According to optB88-vdW//r2SCAN+rVV10, the reaction Ru(tmm)(CO)3 → Ru(tmm)(CO)2* + CO (Ru(tmm)(CO)3 = tricarbonyl(trimethylenemethane)ruthenium) at a full inhibitor layer of trimethoxy(phenyl)silane (bound by SiPh(OMe)3 + H* → SiC8H11O2* + CH4O; 2.1 per nm²), less one molecule per cell, on amorphous SiO2 film surface with an areal OH density of 4.1/nm² (simulation cell cross-section 1.45 nm²) (remark: not checked against measurements; one patch of a glass that a learned potential made; the reference layer relaxed to a lower form; the slab has a lower form) has a ΔE, separated reactants → adsorbed products of 0.35 eV and an overall energy change of reaction from isolated reactants to isolated products of 0.53 eV.

At the transition-state theory on r2SCAN+rVV10 level, the reaction [S]* + MoO2Cl2 → Cl* + [S]MoO2Cl* at a full inhibitor layer of hexanethiol (bound by HexSH → C6H13* + S* + ½ H2; 2.6 per nm²) on clean (110) surface of molybdenum (10 Pa gas pressure, 1.54 nm² cell) (remark: not checked against measurements; from a constrained structure, not a true saddle; the product can fall back, so it assumes a further step that takes 1 s; with estimated vibrations) shows a log10 of the net rate per site in s⁻¹ at 250 °C, ignoring competing reactions of -3.0, a log10 of the net rate per site in s⁻¹ at 400 °C, ignoring competing reactions of -2.3 and a log10 of the net rate per site in s⁻¹ at 550 °C, ignoring competing reactions of -2.0.

At the ωB97M-V//ωB97X-D3(BJ) level, the gas-phase dissociative ionization e⁻ + Ru(CO)4(NCMe) → Ru(CO)3(NCMe)⁺ + CO + 2 e⁻ (NCMe: acetonitrile) (remark: not checked against measurements; far from the other functionals) shows a thermodynamic threshold energy at 0 K of 7.30 eV.

According to r2SCAN+rVV10//rev-vdW-DF2, Ti(CH3NCH2)(N(CH3)2) adsorbed on Si-terminated TiSi(210) (axes b < c < a) (remark: the same calculation in rev-vdW-DF2 missed its lab check) has a formation energy w.r.t. Ti(s) + CH4(g) + NH3(g) + H2(g) of 2.03 eV.

At the HSE06 (relaxed in HSE06) level, one H substituting for O in amorphous In-Ga-Zn oxide (In:Ga:Zn = 1:3:2) (average over sites) (remark: a learned potential made the glass; not checked against measurements; the RPA puts such levels lower in energy; some of its traps are shallow in r2SCAN, and may ionise in a larger cell) shows an Ec − ε(+1/-1) of -0.31 eV and a (+1/-1) charge transition level below the conduction band minimum, after any downhill hop in each charge state of -0.44 eV.

At the dielectric-dependent range-separated hybrid r2SCAN level, S-for-W substitution in a freestanding 2H-phase WS2 monolayer (remark: such values missed their lab check) shows an ε(+1/0) − Ev of 0.53 eV, an Ec − ε(+1/0) of 2.40 eV, a (+1/0) transition level referenced to vacuum of -5.90 eV, an ε(0/-1) − Ev of 1.92 eV, an Ec − ε(0/-1) of 1.01 eV and a (0/-1) transition level referenced to vacuum of -4.51 eV.

According to r2SCAN+rVV10, La-substituted Al0.67Sc0.33N in the layered hexagonal phase, kept flat, with La at 16.7% cation-site occupancy (-1% biaxial strain relative to the wurtzite phase's (0001) plane, one Al24Sc16La8N48 SQS cell) has a volume per cation site of 24.37 Å3, a c/a of 1.454 and an average in-plane stress (positive = tensile, negative = compressive) of -15.6 GPa.

According to DFT-PBEsol, a single Bi atom adsorbed on the H-passivated Si(100)-2×1 surface with one H per dimer atom (unreacted with the surface) (remark: the same calculation in r2SCAN+rVV10 missed its lab check; rests on an intact structure that is metastable against reacting with the surface) has an energy required to remove the adatom from the surface to vacuum as a free atom of 0.43 eV.

According to rev-vdW-DF2//r2SCAN+rVV10, the reaction H2S(g) → S(surface) + H2(g) on Cu(110) + 1.4 S/nm² (adsorbed on the bare surface) (0.72 nm^2 surface supercell) (remark: r2SCAN+rVV10 missed its lab check) has an average ΔE of reaction over the coverage range from zero to the present coverage of -1.68 eV.

At the r2SCAN with HSE06 band edges level, Hf-site Pd in monoclinic hafnium(IV) oxide (No. 14) (remark: less sure for a partly filled d or f shell; an unsure finite-size correction; the host's gap may be too narrow) shows an ε(-3/-4) − Ev of 4.95 eV and an Ec − ε(-3/-4) of 0.74 eV.

At the transition-state theory on optB88-vdW//r2SCAN+rVV10 level, WF6 adsorbed on NH2/NH-terminated amorphous Si3N4 (4.3 NH2/nm², 4.3 NH/nm²) (simulation cell cross-section 1.16 nm²) (remark: not checked against measurements; one patch of a glass that a learned potential made; the adsorbed molecule has a nearly broken bond; the slab has a lower form) shows an Arrhenius Ea for molecular desorption at 250 °C of 1.07 eV, a lg(k_des/s⁻¹), molecular desorption, T = 150 °C of 6.2, a lg(k_des/s⁻¹), molecular desorption, T = 250 °C of 8.6, a lg(k_des/s⁻¹), molecular desorption, T = 350 °C of 10.3 and a lg(k_des/s⁻¹), molecular desorption, T = 450 °C of 11.4.

At the ωB97M-V//ωB97X-D3(BJ) level, the gas-phase release of a singly charged hydrogen cation from Mo(O)H2⁺ to form Mo(O)H (remark: not checked against measurements) shows a reaction energy for dissociation at 0 K of 8.10 eV.

According to r2SCAN+rVV10, the band of the O-H stretch of hydrogen-bonded OH bonded to two Ga (the highest in wavenumber of 4 such; 2 modes per cell) on hydroxylated (010) face of β-phase Ga2O3 with singly coordinated OH at 5.8 nm⁻² and bridging OH at 5.8 nm⁻² (supercell cross-section 1.4 nm²) (remark: such values missed their lab check in r2SCAN+rVV10; noisy force constants; rough for a hydrogen-bonded group) has a Morse-estimated fundamental ν01 of 3296 1/cm.

According to DFT-r2SCAN, a Zn atom (bonded to 5 O; to 6 O without the defect; 2.58 Å from the defect) at an O vacancy (charge 0; the missing O was bonded to 1 In, 1 Ga and 2 Zn; nearest metals Ga at 1.5 Å, Zn at 1.7 Å, In at 2.3 Å, Zn at 2.6 Å and Zn at 3.3 Å) in amorphous form of InGaZnO4 (remark: not checked against measurements; a learned potential made the glass; with the core hole its sign may differ) has a ΔEB(Zn 1s, initial state) with respect to the pristine-film Zn average of -0.15 eV and an initial-state Zn 1s core-level binding energy shift relative to the same atom in the defect-free structure of -0.03 eV.

According to optB88-vdW//rev-vdW-DF2, the reaction CHCHCCHC* → CCHCCHC* + H* on Rh(111) (remark: the same calculation in rev-vdW-DF2 missed its lab check) has an intrinsic activation energy of the surface step, from the adsorbed reactant of 0.86 eV.

According to LC-ωPBE-D3(BJ)/SMD//B3LYP-D4, HF-mediated B–N bond scission in the SiBN model cluster B(OH)2-NHSiH3 in water (3 added explicit waters, c(etchant) = 1 mol/L, associative path instead of the lowest path located) (remark: this method missed its lab check) has a Gibbs free energy barrier at 25 °C (largest rise from the reactants or any preceding minimum) of 75.2 kJ mol⁻¹.